Calculated properties

alpha-cristobalite SiO2 (101) surface carrying 4.9 × 10¹⁴ single silanols/cm², band of the Si-O stretch of OH bonded to Si (mixed with the motion of the slab's own bonds; 3 modes per cell) at the reacting site after the step Ga-O-H* + HfCl4 → Ga-O-HfCl3* + HCl (earlier: GaMe3 binds at O-H and loses Me as CH4, then H2O replaces the grafted group's Me with OH, releasing CH4 (twice)), 1.6 nm² cell by PBEsol (remark: not checked against measurements; another conformer than in r2SCAN+rVV10; the product may have lower forms; rough, from few k-points) => IR intensity per cell summed over both in-plane directions 270 km/mol
free-standing 2H-MoS2 monolayer with an Nb interstitial inside the layer by r2SCAN+rVV10 + spin-orbit coupling (remark: the same atoms are lower as another defect; such values missed their lab check) => (0/-1) acceptor level above the valence band 1.14 eV, (0/-1) acceptor level below the conduction band 0.59 eV, (0/-1) charge transition level relative to the vacuum level -4.98 eV
molecule of N2 occupying an interstice in an amorphous oxide of Ga and Zn in the atomic ratio 1:1, mean over sites beside voids by HSE06 + transition-state theory with r2SCAN prefactors (remark: a learned potential made the glass; not checked against measurements; a lower hop is often missed; one hop doesn't show how mobile it is) => log10 of the lowest-barrier hop rate per second for N2 migration, charge 0, at 100 °C -8.6, log10 of the lowest-barrier hop rate per second for N2 migration, charge 0, at 250 °C -2.6, log10 of the lowest-barrier hop rate per second for N2 migration, charge 0, at 400 °C 0.7
the aqueous cleavage of the Si-Si bond of SiH(OSiH3)2-SiH3 (a cluster model of silicon's native oxide) by acid hydrolysis with H3O⁺, 3 further explicit waters, etchant at 1 mol/L, direct path with no adduct by ωB97M-V/C-PCM//B3LYP-D4 (remark: this method missed its lab check; probably too high, as the hydronium must stay beside the bond) => maximum Gibbs energy rise from the reactants or any minimum to a later transition state at 25 °C 168.2 kJ/mol, log10(k_Eyring/s⁻¹) per bond at 25 °C with 1 mol/L etchant -16.7
initially bare monoclinic HfO2(-111), then modified (O replaced by S: 5.3 per nm²), recoil ejection of HfS3 from the surface, kick along the outward normal to the group HfS3 as a whole with ligands that it shared with its neighbours, which has 3 Hf-O and 5 S-Hf bonds to the surface and whose Hf lies 1.44 Å below the highest atom, 1.31 nm² cell at 0 K by RPBE on r2SCAN geometries (remark: not checked against measurements) => frozen-geometry removal energy E_rem of neutral HfS3 14.22 eV
non-crystalline GeSe2, one Ne atom, at one cell's bottleneck, centred 2.62 Å from the nearest atom of the undisturbed glass, closest contact Ne to Se 2.84 Å by rev-vdW-DF2 on r2SCAN+rVV10 geometries (remark: not checked against measurements; a learned potential made the glass) => permeation barrier (highest point on the lowest-barrier path through the glass, relative to the free gas) 0.43 eV, energy barrier for diffusion along the easiest path through the glass (highest point minus lowest-energy site) 0.52 eV
carbon-doped oxide (SiCOH) with one CH3 for every three Si (amorphous Si30C10O55H30 model), reaction Si-O + H2S → Si-SH + H-O of one molecule with one Si-O bond, at one 1.63 Å bond picked for a low product, with the attacked Si bonded to 3 O and 1 C, and the leaving O to 2 Si at an angle of 151° to the bond by PBE0-D3(BJ) on r2SCAN+rVV10 geometries (remark: barely checked against measurements; the glass is a bond-switching model; probably about 0.2 eV too low, to judge by coupled cluster on molecules) => E_TS (vs. free gas + empty glass) 1.64 eV, activation barrier ΔE‡ referenced to the molecule's most stable precursor state at the bond 1.61 eV
H_i in a-In-Ga-Mg-O (In:Ga:Mg = 1:1:1), charge -1, with H bonded to In at 1.92 Å, Ga at 1.94 Å, and 2.48 Å from the nearest O by r2SCAN (remark: a learned potential made the glass; this method's wavenumbers just missed their lab check) => ω_max of H (harmonic) 1244 1/cm, Q_B(H) -0.48 e
C-on-O substitutional defect near the amorphous HfO2/amorphous InGa3Zn2O8 heterointerface, 1.9 Å into the amorphous InGa3Zn2O8 from interface 1 by HISS (remark: one site in one model; the glass itself may hold the carrier; includes a wider rearrangement of the stack; an unsure charge correction; the same calculation in HSE06 missed its lab check) => (+6/+4) charge transition level above the VBM of amorphous InGa3Zn2O8 3.23 eV
polar orthorhombic (Pca21) ZrO2 with N on 1.56% of the anion sites and H on 1.56% of the anion sites, stress-free, Zr32O62NH cell by HSE06 (remark: not checked against measurements) => calculated electronic band gap (counting any defect levels) 4.98 eV
third intermediate in the aqueous cleavage of the Si-N bond of SiF3-NHSiH3 (a cluster model of silicon nitride) by F⁻, 4 further explicit waters, etchant at 1 mol/L, associative path; at this point: adduct by B3LYP-D4/C-PCM => Si–N distance to the leaving group 1.988 Å, length of the new Si-O bond 1.743 Å, angle between the newly formed bond and the leaving-group bond 90 degrees
Re at the Mo(110)/N-terminated wurtzite AlN(000-1) coincidence interface, one solute atom per 0.84 nm², matched at 6:5 surface cells, rotated by 19.5°, AlN strained by 1.4% and -0.6% by r2SCAN (remark: not checked against measurements; an idealized interface, with no sites tried inside the AlN) => ΔE_seg (free surface) for a solute moving from a bulk Mo substitutional site onto the Mo fracture surface, negative if bound 0.00 eV